Calculated properties

When Fe2Co2Cu5Au3 (Cm) is calculated with PBEsol+DMFT, the largest paramagnetic-state d-shell local moment at long times is 2.501 Bohr magnetons and the max. instantaneous d moment is 2.706 Bohr magnetons. When AgNi2SbTe4 (#121) is calculated with DFT (PBEsol), the elastic constant C33 is 71.69 GPa, the elastic constant C44 is 10.47 GPa, the Voigt-Reuss-Hill Poisson ratio ν_VRH is 0.424, the polycrystalline longitudinal sound velocity is 3.346 km s⁻¹, the transverse sound velocity v_t of the polycrystalline aggregate is 1.214 km s⁻¹ and the θ_D from the mean sound velocity is 136.4 K.